Calculated properties

PBE0-D3(BJ)/SMD//B3LYP-D4 predicts that Si-O bond breaking by H2SO4 in the water-solvated Si(OSiH3)2(CH3)-OSiH3 cluster model of a low-permittivity organosilicate (microsolvated by 3 additional H2O, c(preassociated etchant) = 1 mol/L, associative path) (remark: this method missed its lab check) has a Gibbs energy of the reactant complex relative to the separated reactants (25 °C) of 30.6 kJ/mol, a Gibbs energy of the first transition state relative to the separated reactants (Si-O forms and H transfer, 25 °C) of 88.4 kJ/mol, a Gibbs energy of the intermediate relative to the separated reactants (adduct, 25 °C) of 83.1 kJ/mol, a Gibbs energy of the second transition state relative to the separated reactants (Si-O breaks and H transfer, 25 °C) of 85.9 kJ/mol and a Gibbs energy of the product complex relative to the separated reactants (25 °C) of 32.0 kJ/mol.
ωB97M-V/C-PCM//B3LYP-D4 predicts that the aqueous cleavage of the Si-C bond of Si(OH)3-CH2NH2 (a cluster model of a low-k film, as made or after a plasma) by acid hydrolysis with H3O⁺ (3 further explicit waters, etchant at 1 mol/L, associative path) (remark: this method missed its lab check) has a Gibbs energy of the reactant complex relative to the separated reactants (25 °C) of -51.3 kJ/mol, a Gibbs energy of the first transition state relative to the separated reactants (Si-O forms, 25 °C) of -10.7 kJ/mol, a Gibbs energy of the intermediate relative to the separated reactants (adduct, 25 °C) of -10.5 kJ/mol, a Gibbs energy of the second transition state relative to the separated reactants (Si-C breaks and 2 H transfers, 25 °C) of 110.9 kJ/mol and a Gibbs energy of the product complex relative to the separated reactants (25 °C) of -161.4 kJ/mol.
PBE0-D3(BJ)/SMD//B3LYP-D4 gives the aqueous cleavage of the Si-O bond of SiF2-O in the ring SiF2O(SiH2O)2 (a cluster model of strained SiO2) by water (helped by H3PO4) (3 further explicit waters, etchant at 1 mol/L, associative path) (remark: this method missed its lab check) a Gibbs energy of the reactant complex relative to the separated reactants (25 °C) of 20.6 kJ/mol, a Gibbs energy of the first transition state relative to the separated reactants (Si-O forms, 25 °C) of 52.9 kJ/mol, a Gibbs energy of the first intermediate relative to the separated reactants (adduct, 25 °C) of 34.0 kJ/mol, a Gibbs energy of the second intermediate relative to the separated reactants (adduct, 25 °C) of 39.7 kJ/mol and a Gibbs energy of the product complex relative to the separated reactants (25 °C) of 5.5 kJ/mol.
ωB97M-V/C-PCM//B3LYP-D4 predicts that aqueous-phase scission of the germanium–silicon bond in GeH2(OH)-SiH3 (a molecular model for SiGe) by the HF2⁻ ion (3 more waters included explicitly, 1 mol dm⁻³ etchant, proceeds directly with no adduct) (remark: this method missed its lab check) has a Gibbs energy of the reactant complex relative to the separated reactants (25 °C) of 23.2 kJ/mol, a Gibbs energy of the first transition state relative to the separated reactants (Ge-F forms and Ge-Si breaks, 25 °C) of 144.5 kJ/mol, a Gibbs energy of the intermediate relative to the separated reactants (with the bond broken and a new group on the center, 25 °C) of 141.2 kJ/mol, a Gibbs energy of the second transition state relative to the separated reactants (2 H transfers, 25 °C) of 144.6 kJ/mol and a Gibbs energy of the product complex relative to the separated reactants (25 °C) of -15.5 kJ/mol.
ωB97M-V/C-PCM//B3LYP-D4 gives aqueous-phase Ta–O bond scission in the Ta2O5 cluster model TaO(OH)2-OTaO(OH)2 by CH3COOH (explicit solvation by 3 further H2O, 1 mol dm⁻³ etchant, mechanism in which the metal first coordinates the new ligand) (remark: this method missed its lab check; includes the metal's uptake of water; the metal may hold too few waters; forms with a further bridge, which can be much lower, were left out) a Gibbs energy of the reactant complex relative to the separated reactants (25 °C) of -94.7 kJ/mol, a Gibbs energy of the first transition state relative to the separated reactants (Ta-O forms, 25 °C) of -101.0 kJ/mol, a Gibbs energy of the first intermediate relative to the separated reactants (with the bond whole and a new group other than water on the metal, 25 °C) of -152.9 kJ/mol, a Gibbs energy of the second transition state relative to the separated reactants (H transfer, 25 °C) of -137.4 kJ/mol, a Gibbs energy of the second intermediate relative to the separated reactants (with the bond whole and a new group other than water on the metal, 25 °C) of -139.0 kJ/mol and a Gibbs energy of the third transition state relative to the separated reactants (Ta-O breaks, 25 °C) of -62.9 kJ/mol.
ωB97M-V/C-PCM//B3LYP-D4 gives the aqueous YCl2(H2O)-OY(OH)2(H2O) + HF + H3O⁺ reaction (Y–O cleavage, Y2O3 cluster model) (1 M pre-complexed etchant, +3 explicit H2O, new metal-ligand bond forms first) (remark: this method missed its lab check; includes the metal's uptake of water; the metal may hold too few waters; forms with a further bridge, which can be much lower, were left out) a Gibbs energy of the reactant complex relative to the separated reactants (25 °C) of -229.5 kJ/mol, a Gibbs energy of the first transition state relative to the separated reactants (Y-F forms, 25 °C) of -226.8 kJ/mol, a Gibbs energy of the intermediate relative to the separated reactants (with the bond whole and a new group other than water on the metal, 25 °C) of -284.8 kJ/mol, a Gibbs energy of the second transition state relative to the separated reactants (Y-O breaks, 25 °C) of -212.6 kJ/mol and a Gibbs energy of the product complex relative to the separated reactants (25 °C) of -216.0 kJ/mol.
ωB97M-V/SMD//B3LYP-D4 gives Ti–O bond cleavage in Ti(OH)3-OTi(OH)3 (a cluster model of TiO2) by HBr in aqueous solution (1 M pre-complexed etchant, +3 explicit H2O, new metal-ligand bond forms first) (remark: this method missed its lab check; includes the metal's uptake of water; the metal may hold too few waters; forms with a further bridge, which can be much lower, were left out) a Gibbs energy of the reactant complex relative to the separated reactants (25 °C) of -21.1 kJ/mol, a Gibbs energy of the first transition state relative to the separated reactants (Ti-Br forms and H transfer, 25 °C) of 33.8 kJ/mol, a Gibbs energy of the intermediate relative to the separated reactants (with the bond whole and a new group other than water on the metal, 25 °C) of 7.5 kJ/mol, a Gibbs energy of the second transition state relative to the separated reactants (Ti-O breaks, 25 °C) of 27.5 kJ/mol and a Gibbs energy of the product complex relative to the separated reactants (25 °C) of 21.0 kJ/mol.
PBE0-D3(BJ)/SMD//B3LYP-D4 predicts that the cleavage of the Si–O bond by aqueous F⁻ in the Si(OH)3-OSi(OH)3 cluster model of SiO2 (3 added explicit waters, c(etchant) = 1 mol/L, along the associative path) (remark: this method missed its lab check) has a Gibbs energy of the reactant complex relative to the separated reactants (25 °C) of -13.5 kJ/mol, a Gibbs energy of the first transition state relative to the separated reactants (Si-F forms, 25 °C) of 25.2 kJ/mol, a Gibbs energy of the intermediate relative to the separated reactants (adduct, 25 °C) of 10.9 kJ/mol, a Gibbs energy of the second transition state relative to the separated reactants (Si-O breaks, 25 °C) of 49.4 kJ/mol and a Gibbs energy of the product complex relative to the separated reactants (25 °C) of 15.9 kJ/mol.